Calculated properties

crystal & symmetry & system & method & remark & CBM depth below vacuum [eV] \\
\hline
Ga$_5$P$_3$As$_2$(11-20) surface & R3m, no. 160 & film 5.9 angstroms in thickness & DFT-PBE & - & 4.80 \\
PbSn$_2$O$_3$ & Pmmn, no. 59 & 2D sheet, 1L nanosheet & rev-vdW-DF2 & - & 2.48 \\
Si$_5$C$_3$(010) surface & Cm, no. 8 & film 8.0 angstroms in thickness & DFT (r2SCAN) & doubtful: the cells may differ in a second way, such as a distortion that only some of them made, so their differences needn't come from the stated change & 4.61 \\
2H-SiGe(10-10) surface & - & 10.1 Å slab, dangling bonds saturated with H & DFT-PBEsol & - & 3.64 \\